Simulation summary

We ran SG4 on trigonal Cu₂HfAs₂ (copper hafnium arsenide) [P3̄m1] (remark: without LO-TO splitting) and found that its ω_max(Γ) is 242 cm^-1.

When Rb2Cd2SSe2 [C2/m] is calculated with DFT-PBEsol (remark: without LO-TO splitting), the ω_max(Γ) is 336 cm^-1.

When ZnAl2Se4 [P-42m] (+1.5% uniaxial strain along [110], other dimensions held) is calculated with DFT-r2SCAN (remark: without LO-TO splitting), the ω_max(Γ) is 402 cm^-1.

When orthorhombic SbO₂At [Cmcm] (-1% (001) biaxial strain) is calculated with rVV10 (remark: without LO-TO splitting), the ω_max(Γ) is 617 cm^-1.

We ran DFT-r2SCAN on tetragonal PbTiO3 [P4mm] (+4.5% shear strain between [110] and [001]) (remark: without LO-TO splitting) and found that its ω_max(Γ) is 741 cm^-1. When unstrained PbTiO3 (tetragonal, P4mm) is measured, the highest zone-centre phonon is 794 cm⁻¹ (single crystal, A1(LO3) mode, Raman).

We ran DFT-r2SCAN on orthorhombic Ir-Pt compound IrPt [Pmma] (in the unit cell of CoPt) (remark: without LO-TO splitting) and found that its ω_max(Γ) is 257 cm^-1.

We ran PET-MAD-S 1.6 (machine-learned potential) on Sn5Se4Te [R-3m] (remark: without LO-TO splitting) and found that its ω_max(Γ) is 168 cm^-1.

When monoclinic Sr₂PbSnO₆ (strontium lead tin oxide) [P2₁/c] (at 12 GPa) is calculated with DFT-HSE06 (remark: without LO-TO splitting), the ω_max(Γ) is 776 cm^-1.